DFT results

3C-SiC (#216), tungsten atom occupying a silicon lattice site, net spin moment: 0 μB for charge +2, 1 μB for charge +1 by r2SCAN + one-dimensional multiphonon theory with HSE06 coupling (remark: other routes probably dominate; such values missed their lab check badly, and real capture can be far faster) => hole-capture cross section of the +1 charge state at 300 K, direct multiphonon process 4.1e-23 cm²